Relaxed structures from a DFT study of Te on Sb's site at the Sb core of the 90° Shockley partial in GaSb (F-43m)

They can include metastable forms and reference structures, such as a clean host or a free molecule. Learned potentials proposed many of the starting structures, and made any amorphous part.

The defect in the dipole's cell (Ga288Sb287Te, charge -2, net moment 1 μB), relaxed in r2SCAN:
576
Lattice="21.2393 -21.3152 0.0118 23.7565 21.3152 -0.032 0 0 17.3492" pbc="T T T"
Sb 22.117 -18.214 0.016
Ga 24.59 -17.31 0.013
Sb 16.943 -14.682 0.007
Sb 24.484 -14.654 0.007
Ga 19.455 -13.778 0.01
Sb 11.873 -11.135 0.013
Sb 19.43 -11.112 0.007
Ga 21.941 -10.22 0.003
Sb 21.979 -7.56 0.005
Ga 16.978 -6.664 -0.002
Ga 24.486 -6.66 0
Ga 31.919 -6.697 0.002
Ga 9.308 -6.629 0.013
Sb 31.983 -4.059 0.01
Sb 39.238 -4.105 0.027
Sb 9.22 -3.963 0.017
Sb 24.606 -4.003 0.003
Ga 4.162 -3.105 0.017
Ga 19.654 -3.121 -0.001
Ga 27.114 -3.095 -0.008
Sb 20.003 -0.472 0
Sb 41.401 -0.491 -0.015
Sb 27.404 -0.444 -0.01
Ga 38.888 0.34 0.046
Ga 1.268 0.448 0.048
Sb 38.295 2.974 -0.022
Sb 22.841 3.095 -0.003
Sb 30.383 3.09 -0.003
Sb 15.51 3.233 -0.004
Ga 32.987 3.911 0.034
Ga 25.365 4.002 -0.001
Ga 40.789 3.968 -0.021
Ga 17.989 4.05 -0.003
Sb 33.057 6.6 0.013
Sb 18.062 6.683 -0.004
Sb 25.492 6.661 -0.005
Ga 28.014 7.547 0.001
Ga 35.603 7.472 -0.013
Ga 20.547 7.56 -0.009
Sb 20.575 10.205 -0.008
Sb 28.058 10.211 -0.006
Ga 15.611 11.058 0.004
Ga 23.063 11.1 -0.013
Ga 30.577 11.095 0.003
Sb 15.587 13.691 0.029
Sb 23.033 13.753 -0.014
Sb 30.557 13.765 -0.01
Ga 18.061 14.574 -0.009
Ga 25.523 14.651 -0.016
Sb 25.426 17.307 -0.019
Ga 20.433 18.167 -0.011
Ga 34.463 -3.205 0.086
Sb 3.803 -0.448 0.105
Ga 8.607 0.43 0.076
Sb 34.875 -0.617 0.264
Ga 14.944 0.673 0.341
Ga 12.657 0.663 1.341
Sb 13.23 -3.872 2
Sb 11.87 3.155 2.022
Sb 30.628 -11.086 2.137
Ga 13.174 -6.564 2.091
Ga 15.858 -3.056 2.141
Sb 37.494 -0.576 2.072
Sb 31.035 -0.479 2.119
Ga 7.028 4.059 2.121
Ga 14.28 4.15 2.129
Sb 36.871 6.515 2.147
Ga 9.414 7.602 2.092
Ga 24.143 18.189 2.149
Sb 18.366 -18.214 2.174
Ga 20.855 -17.308 2.18
Sb 20.739 -14.654 2.175
Sb 28.188 -14.617 2.151
Ga 15.634 -13.828 2.178
Ga 23.233 -13.763 2.171
Sb 15.642 -11.134 2.168
Sb 23.195 -11.107 2.169
Ga 33.129 -10.268 2.15
Ga 10.621 -10.184 2.184
Ga 18.164 -10.227 2.179
Ga 25.685 -10.203 2.169
Sb 18.207 -7.552 2.185
Sb 25.714 -7.552 2.167
Sb 33.123 -7.645 2.151
Sb 10.637 -7.482 2.175
Ga 35.594 -6.769 2.226
Ga 20.735 -6.67 2.177
Ga 28.209 -6.666 2.156
Sb 5.467 -3.968 2.194
Sb 20.861 -4.007 2.186
Sb 28.306 -4.014 2.157
Ga 38.011 -3.159 2.172
Ga 23.388 -3.102 2.172
Ga 30.799 -3.134 2.165
Ga 7.974 -3.023 2.23
Sb 16.406 -0.439 2.242
Sb 23.673 -0.449 2.185
Ga 18.898 0.435 2.202
Ga 26.201 0.465 2.159
Ga 42.551 0.455 2.157
Sb 34.252 2.956 2.211
Sb 4.594 3.1 2.171
Sb 19.139 3.091 2.168
Sb 26.599 3.108 2.172
Ga 36.906 3.787 2.156
Ga 21.635 3.992 2.17
Ga 29.165 3.983 2.183
Sb 21.757 6.649 2.162
Sb 29.273 6.653 2.172
Sb 14.345 6.761 2.16
Ga 31.822 7.506 2.195
Ga 16.842 7.561 2.163
Ga 24.256 7.555 2.164
Sb 16.854 10.192 2.167
Sb 24.304 10.214 2.16
Sb 31.859 10.2 2.172
Ga 19.333 11.079 2.163
Ga 26.808 11.115 2.161
Sb 19.303 13.721 2.164
Sb 26.793 13.777 2.157
Ga 21.775 14.628 2.155
Ga 29.3 14.682 2.162
Sb 21.68 17.277 2.154
Sb 23.812 20.848 2.162
Sb 35.581 -4.145 2.271
Ga 33.566 0.339 2.348
Ga 5.103 0.459 2.257
Sb 7.692 -0.357 2.417
Sb 12.667 -0.384 3.871
Ga 12.084 -2.982 4.224
Ga 38.809 0.416 4.186
Ga 10.666 4.114 4.221
Sb 10.652 6.743 4.246
Sb 16.966 -14.666 4.341
Sb 24.475 -14.658 4.342
Ga 19.473 -13.771 4.343
Ga 26.953 -13.764 4.334
Sb 11.878 -11.131 4.346
Sb 19.444 -11.11 4.341
Sb 26.906 -11.118 4.332
Ga 14.388 -10.179 4.326
Ga 21.951 -10.221 4.339
Ga 29.388 -10.242 4.314
Sb 21.989 -7.562 4.339
Sb 29.386 -7.611 4.323
Sb 14.409 -7.482 4.3
Ga 31.885 -6.826 4.317
Ga 24.492 -6.658 4.335
Sb 31.89 -4.213 4.31
Sb 39.229 -4.063 4.334
Sb 24.612 -4.004 4.334
Ga 27.118 -3.105 4.326
Sb 27.382 -0.452 4.329
Sb 41.349 -0.472 4.3
Ga 29.888 0.422 4.29
Ga 1.262 0.455 4.342
Sb 15.425 3.099 4.274
Sb 22.847 3.098 4.341
Sb 38.325 3.054 4.317
Sb 8.201 3.23 4.325
Ga 17.914 3.974 4.329
Ga 25.371 4.008 4.337
Ga 40.827 3.987 4.309
Sb 18.031 6.627 4.327
Sb 25.503 6.671 4.331
Ga 20.519 7.524 4.329
Ga 35.622 7.477 4.32
Ga 13.125 7.609 4.329
Ga 28.025 7.57 4.331
Sb 13.12 10.23 4.33
Sb 20.561 10.175 4.326
Sb 28.083 10.241 4.327
Ga 15.621 11.047 4.34
Ga 23.047 11.086 4.328
Ga 30.608 11.148 4.328
Sb 23.021 13.741 4.325
Sb 30.623 13.835 4.323
Ga 18.06 14.609 4.329
Ga 25.508 14.641 4.323
Sb 25.404 17.296 4.32
Ga 20.432 18.189 4.316
Sb 22.117 -18.209 4.351
Ga 24.593 -17.308 4.351
Ga 16.955 -6.621 4.352
Ga 9.394 -6.509 4.354
Sb 17.044 -3.948 4.364
Sb 9.422 -3.797 4.358
Ga 34.32 -3.289 4.445
Ga 4.129 -3.114 4.35
Ga 19.617 -3.097 4.353
Sb 3.773 -0.456 4.356
Sb 19.96 -0.448 4.436
Ga 15.151 0.424 4.392
Ga 22.499 0.448 4.386
Sb 30.421 3.052 4.351
Ga 33.058 3.858 4.402
Sb 33.083 6.566 4.374
Sb 15.606 13.672 4.356
Ga 8.799 0.665 4.691
Sb 33.855 -0.69 4.862
Ga 11.078 0.654 5.695
Sb 31.244 -0.643 6.284
Sb 37.747 -0.491 6.403
Sb 11.814 3.147 6.37
Ga 9.423 7.583 6.437
Sb 18.356 -18.215 6.522
Ga 20.849 -17.315 6.523
Sb 20.736 -14.657 6.518
Sb 28.183 -14.609 6.519
Ga 15.694 -13.764 6.508
Ga 23.23 -13.77 6.515
Sb 15.671 -11.089 6.492
Sb 23.19 -11.112 6.512
Sb 30.631 -11.095 6.481
Ga 10.624 -10.187 6.516
Ga 18.191 -10.209 6.508
Ga 25.68 -10.213 6.5
Ga 33.119 -10.236 6.51
Sb 25.706 -7.563 6.505
Sb 33.115 -7.613 6.513
Sb 10.637 -7.487 6.519
Sb 18.23 -7.545 6.503
Ga 35.609 -6.795 6.534
Ga 20.755 -6.665 6.507
Ga 28.201 -6.692 6.496
Ga 13.171 -6.567 6.491
Sb 5.441 -4 6.508
Sb 20.881 -4.008 6.505
Sb 28.277 -4.048 6.499
Sb 13.219 -3.873 6.481
Ga 30.772 -3.235 6.465
Ga 37.977 -3.156 6.48
Ga 7.935 -3.052 6.506
Ga 23.41 -3.105 6.508
Sb 23.744 -0.456 6.525
Ga 26.254 0.469 6.515
Ga 42.551 0.452 6.473
Sb 4.588 3.114 6.513
Sb 19.109 3.083 6.507
Sb 26.608 3.115 6.504
Ga 14.298 4.011 6.46
Ga 21.618 3.98 6.502
Ga 29.165 3.998 6.49
Ga 37.034 3.959 6.507
Ga 7.034 4.071 6.521
Sb 21.747 6.641 6.499
Sb 36.943 6.632 6.493
Sb 14.323 6.661 6.48
Sb 29.273 6.665 6.497
Ga 16.814 7.52 6.493
Ga 24.249 7.545 6.496
Ga 31.815 7.535 6.508
Sb 16.846 10.157 6.5
Sb 24.299 10.203 6.494
Sb 31.856 10.219 6.497
Ga 19.326 11.06 6.49
Ga 26.802 11.1 6.493
Sb 19.305 13.705 6.482
Sb 26.781 13.76 6.489
Ga 21.772 14.635 6.491
Ga 29.284 14.657 6.484
Sb 21.679 17.29 6.486
Ga 24.146 18.202 6.491
Sb 23.849 20.865 6.497
Sb 35.58 -4.171 6.567
Ga 15.811 -3.014 6.558
Sb 7.347 -0.435 6.611
Ga 18.66 0.442 6.595
Ga 4.868 0.453 6.562
Sb 34.512 3.034 6.572
Sb 16.059 -0.353 6.744
Ga 35.279 0.451 6.761
Sb 11.076 -0.414 8.201
Ga 29.41 -10.198 8.65
Sb 14.446 -7.53 8.639
Sb 39.223 -4.098 8.625
Ga 11.717 -3.01 8.551
Sb 27.555 -0.451 8.614
Sb 41.385 -0.476 8.649
Ga 30.152 0.443 8.575
Ga 38.875 0.395 8.606
Sb 30.466 3.092 8.628
Ga 10.679 4.094 8.558
Sb 10.642 6.722 8.606
Ga 13.124 7.572 8.645
Ga 18.062 14.578 8.642
Ga 20.418 18.178 8.649
Sb 22.113 -18.212 8.698
Ga 24.587 -17.31 8.692
Sb 16.963 -14.658 8.686
Sb 24.483 -14.653 8.685
Ga 19.471 -13.764 8.689
Ga 26.949 -13.714 8.677
Sb 11.882 -11.118 8.691
Sb 19.441 -11.099 8.685
Sb 26.919 -11.073 8.673
Ga 14.403 -10.21 8.667
Ga 21.951 -10.212 8.682
Sb 21.99 -7.551 8.683
Sb 29.432 -7.555 8.665
Ga 16.984 -6.656 8.676
Ga 24.499 -6.654 8.679
Ga 31.926 -6.692 8.681
Ga 9.309 -6.629 8.688
Sb 9.22 -3.962 8.693
Sb 17.108 -3.994 8.671
Sb 24.625 -3.994 8.68
Sb 31.975 -4.048 8.674
Ga 4.163 -3.103 8.693
Ga 19.66 -3.115 8.68
Ga 27.14 -3.091 8.672
Sb 20.011 -0.468 8.682
Ga 22.53 0.447 8.676
Ga 1.269 0.45 8.731
Sb 38.331 3.034 8.677
Sb 8.263 3.11 8.659
Sb 22.842 3.097 8.671
Sb 15.506 3.233 8.672
Ga 33.074 3.909 8.686
Ga 25.366 4.003 8.667
Ga 40.825 3.992 8.67
Ga 17.984 4.054 8.673
Sb 33.088 6.603 8.661
Sb 18.058 6.685 8.669
Sb 25.492 6.662 8.667
Ga 28.013 7.548 8.665
Ga 35.627 7.496 8.665
Ga 20.543 7.561 8.665
Sb 13.119 10.201 8.655
Sb 20.574 10.205 8.663
Sb 28.059 10.212 8.664
Ga 15.617 11.029 8.667
Ga 23.061 11.103 8.662
Ga 30.577 11.102 8.666
Sb 15.601 13.655 8.682
Sb 23.033 13.756 8.658
Sb 30.557 13.77 8.659
Ga 25.522 14.654 8.66
Sb 25.428 17.31 8.656
Ga 34.484 -3.27 8.781
Sb 3.803 -0.447 8.786
Ga 8.606 0.43 8.753
Ga 14.938 0.673 9.019
Sb 34.956 -0.678 9.147
Ga 12.653 0.664 10.018
Sb 13.23 -3.871 10.677
Sb 37.575 -0.669 10.655
Sb 11.868 3.155 10.697
Sb 28.187 -14.615 10.828
Sb 15.645 -11.13 10.846
Sb 23.2 -11.103 10.847
Sb 30.624 -11.084 10.818
Ga 33.118 -10.256 10.835
Ga 25.691 -10.196 10.847
Sb 33.11 -7.63 10.846
Sb 25.728 -7.544 10.846
Ga 28.225 -6.652 10.836
Ga 13.175 -6.562 10.768
Sb 28.333 -3.999 10.841
Ga 38.002 -3.278 10.803
Ga 15.858 -3.055 10.817
Ga 23.407 -3.097 10.849
Sb 31.139 -0.479 10.834
Sb 23.745 -0.448 10.844
Ga 26.31 0.452 10.806
Ga 42.529 0.452 10.826
Sb 4.595 3.101 10.848
Sb 19.138 3.096 10.843
Sb 26.62 3.105 10.822
Ga 36.897 3.797 10.84
Ga 21.634 3.997 10.842
Ga 29.184 3.97 10.817
Ga 7.028 4.06 10.798
Ga 14.278 4.15 10.805
Sb 36.875 6.524 10.832
Sb 29.282 6.647 10.821
Sb 21.756 6.653 10.836
Sb 14.345 6.76 10.837
Ga 31.824 7.521 10.835
Ga 9.412 7.604 10.771
Ga 16.842 7.56 10.84
Ga 24.256 7.556 10.835
Sb 16.854 10.189 10.844
Sb 24.304 10.215 10.833
Sb 31.859 10.21 10.829
Ga 19.332 11.08 10.831
Ga 26.808 11.113 10.832
Sb 19.3 13.722 10.822
Sb 26.792 13.775 10.832
Ga 21.772 14.627 10.825
Ga 29.3 14.68 10.836
Sb 21.675 17.277 10.812
Ga 24.138 18.191 10.819
Sb 23.796 20.849 10.839
Sb 18.364 -18.215 10.867
Ga 20.855 -17.307 10.867
Sb 20.74 -14.653 10.856
Ga 15.638 -13.824 10.856
Ga 23.234 -13.76 10.851
Ga 10.623 -10.181 10.863
Ga 18.168 -10.224 10.856
Sb 10.638 -7.479 10.852
Sb 18.213 -7.548 10.862
Ga 35.61 -6.856 10.881
Ga 20.742 -6.666 10.854
Sb 35.588 -4.254 10.941
Sb 5.467 -3.97 10.87
Sb 20.875 -4.002 10.862
Ga 30.837 -3.128 10.857
Ga 7.974 -3.024 10.906
Sb 16.405 -0.438 10.916
Ga 18.895 0.439 10.876
Ga 5.104 0.459 10.936
Sb 34.242 3.007 10.902
Sb 7.692 -0.358 11.094
Ga 33.611 0.404 11.119
Sb 12.666 -0.385 12.546
Ga 12.083 -2.982 12.9
Ga 38.746 0.338 12.904
Sb 15.428 3.098 12.948
Ga 10.667 4.114 12.896
Sb 10.653 6.743 12.921
Sb 22.126 -18.208 13.03
Ga 24.601 -17.301 13.028
Sb 16.938 -14.701 13.021
Sb 24.484 -14.648 13.019
Ga 19.452 -13.791 13.023
Ga 26.962 -13.745 13.011
Sb 11.878 -11.135 13.026
Sb 19.435 -11.125 13.018
Sb 26.924 -11.094 13.01
Ga 14.385 -10.183 13.004
Ga 21.945 -10.226 13.016
Ga 29.407 -10.198 12.993
Sb 21.993 -7.565 13.014
Sb 29.428 -7.556 13.006
Sb 14.41 -7.485 12.977
Ga 24.498 -6.653 13.012
Ga 31.921 -6.701 13.013
Ga 16.954 -6.623 13.028
Ga 9.393 -6.51 13.029
Sb 31.988 -4.064 13.025
Sb 39.25 -4.094 12.985
Sb 24.632 -3.997 13.012
Sb 17.045 -3.949 13.038
Sb 9.42 -3.798 13.033
Ga 4.125 -3.118 13.025
Ga 19.619 -3.096 13.023
Ga 27.145 -3.092 13.013
Sb 3.768 -0.458 13.03
Sb 41.319 -0.494 12.966
Sb 27.457 -0.443 13.01
Ga 22.522 0.446 13.033
Ga 1.256 0.454 13.016
Ga 29.984 0.459 13.018
Sb 38.258 2.982 13.016
Sb 22.856 3.098 13.005
Sb 30.4 3.098 13.015
Sb 8.203 3.229 13
Ga 40.779 3.944 12.998
Ga 17.915 3.979 13.005
Ga 25.383 4.001 12.997
Sb 18.031 6.633 13.007
Sb 33.059 6.626 13.028
Sb 25.508 6.666 12.996
Ga 20.519 7.53 13.004
Ga 35.612 7.473 13.004
Ga 13.125 7.61 13.004
Ga 28.032 7.559 12.992
Sb 13.119 10.231 13.005
Sb 20.558 10.182 13
Sb 28.085 10.232 12.994
Ga 15.624 11.037 13.023
Ga 23.046 11.086 13.001
Ga 30.609 11.141 12.999
Sb 15.607 13.658 13.044
Sb 23.017 13.741 12.997
Sb 30.623 13.829 12.996
Ga 18.064 14.581 12.997
Ga 25.506 14.638 12.996
Sb 25.398 17.293 12.992
Ga 20.445 18.174 12.984
Ga 34.448 -3.155 13.067
Sb 34.964 -0.585 13.114
Sb 19.975 -0.448 13.096
Ga 15.15 0.425 13.065
Ga 32.993 3.949 13.063
Ga 8.801 0.665 13.366
Ga 11.08 0.655 14.371
Sb 11.816 3.147 15.044
Ga 42.527 0.44 15.146
Ga 14.301 4.01 15.134
Ga 9.426 7.59 15.109
Sb 18.35 -18.227 15.194
Ga 20.846 -17.319 15.195
Sb 20.733 -14.661 15.193
Sb 28.188 -14.605 15.193
Ga 15.63 -13.834 15.184
Ga 23.23 -13.766 15.189
Sb 15.641 -11.14 15.167
Sb 23.195 -11.107 15.186
Sb 30.636 -11.087 15.154
Ga 10.62 -10.189 15.193
Ga 18.165 -10.239 15.181
Ga 25.687 -10.197 15.175
Ga 33.121 -10.222 15.179
Sb 18.217 -7.568 15.176
Sb 33.123 -7.595 15.185
Sb 10.635 -7.488 15.194
Sb 25.723 -7.544 15.18
Ga 35.613 -6.765 15.213
Ga 20.743 -6.678 15.179
Ga 13.169 -6.568 15.166
Ga 28.22 -6.648 15.174
Sb 35.589 -4.145 15.234
Sb 5.439 -4.006 15.181
Sb 20.874 -4.017 15.174
Sb 28.332 -3.996 15.185
Sb 13.219 -3.874 15.155
Ga 38.053 -3.279 15.181
Ga 7.932 -3.054 15.18
Ga 23.403 -3.11 15.175
Ga 30.834 -3.11 15.189
Ga 15.81 -3.015 15.23
Te 37.706 -0.627 15.185
Sb 23.733 -0.46 15.183
Sb 31.195 -0.474 15.182
Ga 4.87 0.453 15.233
Ga 26.239 0.469 15.165
Sb 34.235 2.963 15.224
Sb 4.595 3.115 15.186
Sb 19.115 3.083 15.178
Sb 26.596 3.115 15.176
Ga 36.862 3.785 15.19
Ga 21.626 3.98 15.17
Ga 29.146 4.007 15.178
Ga 7.039 4.074 15.195
Sb 36.87 6.513 15.171
Sb 21.752 6.641 15.171
Sb 14.326 6.659 15.152
Sb 29.265 6.671 15.174
Ga 16.815 7.525 15.175
Ga 24.256 7.539 15.167
Ga 31.805 7.541 15.194
Sb 16.844 10.165 15.19
Sb 24.3 10.199 15.167
Sb 31.851 10.222 15.178
Ga 19.325 11.063 15.17
Ga 26.805 11.092 15.165
Sb 19.3 13.708 15.169
Sb 26.78 13.754 15.162
Ga 21.771 14.628 15.167
Ga 29.285 14.65 15.159
Sb 21.677 17.281 15.164
Ga 24.142 18.198 15.164
Sb 23.833 20.862 15.166
Sb 7.347 -0.437 15.285
Ga 33.787 0.292 15.302
Ga 18.666 0.442 15.258
Sb 16.064 -0.353 15.413
Sb 11.077 -0.415 16.876
Ga 11.717 -3.01 17.224
Ga 10.682 4.095 17.231
Ga 26.949 -13.715 17.349
Sb 26.918 -11.074 17.346
Ga 14.393 -10.224 17.338
Ga 29.408 -10.199 17.322
Sb 29.428 -7.558 17.338
Sb 14.441 -7.54 17.31
Sb 17.103 -4 17.342
Ga 22.517 0.447 17.337
Ga 29.924 0.456 17.283
Sb 8.266 3.11 17.332
Sb 10.645 6.723 17.277
Ga 13.128 7.571 17.314
Sb 13.123 10.199 17.318
